Calculated properties

Formula & Symmetry & System & measured & Theory & Remark & Result \\
\hline
CoTeO₄ & P2₁/c, No. 14 & - & - & r²SCAN+U & - & net magnetic moment μ 0.00 μ_B/atom \\
H₂SiO₂ & P4₁2₁2, No. 92 & - & - & r²SCAN & - & enthalpy of formation -1.80 eV/atom \\
Fe₄Sr₃BaO₁₁ & Cmmm, No. 65 & - & - & r²SCAN+U & - & volume per atom 12.4 Å³/atom \\
LuLiO₂ & C2/c, No. 15 & - & - & r²SCAN & - & calculated energy band gap 4.83 eV \\
Cd2B2O5 & Pc & - & - & r²SCANh & - & net magnetic moment μ 0.00 μ_B/atom \\
paraelectric NbLiO₃ & R3̄c, No. 167 & - & NbLiO3 (hexagonal, R3c): formation enthalpy = -1365.2 kJ/mol (298 K) & HSE06 & - & enthalpy of formation -2.63 eV/atom \\
BaCl3 & R-3m & - & - & PBE & - & volume per atom 27.2 Å³/atom \\
MnAgF₄ & P1̄, No. 2 & - & - & r²SCAN+rVV10 & the magnetic order is undecided & maximum atomic magnetic moment μ_max 3.22 μ_B; magnetization 0.63 T; energy advantage of parallel spin alignment over the best alternative arrangement 0.0 meV per magnetic atom \\
elpasolite Cs2NaYBr6 & Fm-3m & - & Cs2NaYBr6 (Fm-3m): density = 3.9 g/cm³ (Ce-doped) & PBE & - & crystal density 3.74 g/cm3; formation energy with respect to competing phases -7 meV per atom; cohesion energy 3.36 eV/atom \\
MnTlCs₄S₄ & I222, No. 23 & - & - & PBE & - & calculated Eg (direct) 0.12 eV \\
ordered Ba₀.₅Ca₀.₅TiN₂ & P4mm, No. 99 & - & - & HSE06 & - & enthalpy of formation -1.39 eV/atom \\
Ba₃IrC₃N₃ & R3̄c, No. 167 & - & - & HSE06 & - & calculated energy band gap 0.12 eV \\
AlSrBO₄ & Cc, No. 9 & - & - & PBE & - & volume per atom 12.1 Å³/atom \\
Ag2Zr5Se11 & C2/m & - & - & HSE06 & - & calculated Eg (direct) 1.12 eV \\
CrNaP₂Se₆ & C2, No. 5 & - & - & r²SCAN+rVV10 & the magnetic order is undecided & maximum atomic magnetic moment μ_max 2.89 μ_B; magnetization 0.15 T; energy advantage of parallel spin alignment over the best alternative arrangement 0.0 meV per magnetic atom \\
VTiLa₂O₆ & P2₁/c, No. 14 & - & - & r²SCAN+U & - & net magnetic moment μ 0.00 μ_B/atom \\
AuCsO & I4/mmm, No. 139 & - & - & r²SCAN+rVV10 & - & net magnetic moment μ 0.00 μ_B/atom \\
nickelskutterudite (NiAs3) & Im-3 & - & density = 6.43 g/cm³ (skutterudite) & r²SCAN & - & crystal density 6.50 g/cm3; formation energy with respect to competing phases 18 meV per atom; cohesion energy 3.51 eV/atom; density of states at the Fermi level 0.59 per eV per atom \\
AlKPoTe & I2₁2₁2₁, No. 24 & - & - & HSEsol & - & volume per atom 36.7 Å³/atom \\
Mn6PtAu2 & Fmmm & - & - & r²SCAN & - & enthalpy of formation -0.41 eV/atom \\
CsGeCl₃ & P2₁2₁2₁, No. 19 & - & - & r²SCAN+rVV10 & - & enthalpy of formation -1.58 eV/atom \\
Sr2Cd & I4/mmm & - & - & r²SCAN & - & volume per atom 40.4 Å³/atom \\
GaSi₂P & Pmm2, No. 25 & - & - & r²SCAN & - & crystal density 3.22 g/cm3; formation energy with respect to competing phases 16 meV per atom; cohesion energy 4.14 eV/atom \\
InCuS₂ & Pna2₁, No. 33 & - & InCuS2 (roquesite, I-42d): density = 4.8 g/cm³ (calculated from X-ray cell) & r²SCAN & - & crystal density 4.75 g/cm3; formation energy with respect to competing phases -39 meV per atom; cohesion energy 3.68 eV/atom \\
Ba₃Sn₂O₉H₄ & C2/m, No. 12 & - & - & r²SCAN+rVV10 & - & crystal density 6.19 g/cm3; formation energy with respect to competing phases 36 meV per atom; cohesion energy 4.82 eV/atom \\
CsTe2O6 & R-3m & - & - & r²SCAN & - & crystal density 5.66 g/cm3; formation energy with respect to competing phases -98 meV per atom; cohesion energy 3.76 eV/atom \\
CaHf2O3F4 & R-3m & - & - & HSE06 & - & calculated energy band gap 5.50 eV \\
LaPdAuInSn & P4/nmm & - & - & PBE & - & crystal density 9.36 g/cm3; formation energy with respect to competing phases 12 meV per atom; cohesion energy 4.01 eV/atom; density of states at the Fermi level 0.62 per eV per atom \\
FePd2Cu & I4/mmm & - & - & r²SCAN & - & volume per atom 13.5 Å³/atom \\
Sr2Fe2O5 & C2/c & double counting: following, kelvin: 600 & - & PBEsol+DMFT at 600 K & - & magnetic-ion character at the poorer band edge in DMFT, set to 0 if gapless or if a wide band determines the gap 42 % \\
NbScSrBaO₆ & I4̄, No. 82 & - & - & HSE06 & - & enthalpy of formation -3.23 eV/atom \\
Ba2BiF & Cmcm & - & - & r²SCAN & - & net magnetic moment μ 0.00 μ_B/atom \\